Simulation summary

bond-switching model of amorphous SiO₂ at normal density, one CO2 molecule, at one cell's lowest site, centred 3.04 Å from the nearest atom of the undisturbed glass, closest contact C to O 3.04 Å | r2SCAN+rVV10 (remark: not checked against measurements; the glass is a bond-switching model) | solution energy E_sol (gas-phase reference, negative = bound) -0.54 eV | zero-point energy correction to the solution energy 0.02 eV
O-site vacancy in the amorphous phase of In₂O₃, Fermi level at the conduction band minimum, against ½O2 | hybrid DFT (HSE06) (remark: a learned potential made the glass; not checked against measurements) | σ of the defect formation energy E^f over all sampled sites for q = +2 0.63 eV
aqueous Si-N scission with HF₂⁻ as the etching species (Si(NH₂)₃-NHBH₂ cluster for SiBN), 3 further explicit waters, etchant at 1 mol/L, associative path | ωB97M-V/SMD//B3LYP-D4 (remark: this method missed its lab check) | Gibbs free energy change from the separated reactants to the product complex at 25 °C -52.5 kJ/mol
surface reaction CH₂NCH_ads → CHNCH_ads + H_ads on CoAl(110), Al/Co termination | harmonic transition-state theory on optB88-vdW//rev-vdW-DF2 (remark: the same calculation in rev-vdW-DF2 missed its lab check on barriers) | log10 kf(200 °C) in s⁻¹ 5.7 | log10 kf(300 °C) in s⁻¹ 7.2 | log10 kf(400 °C) in s⁻¹ 8.2 | lg(k_rev/s⁻¹) at 300 °C, site-normalised, unit coverages 6.7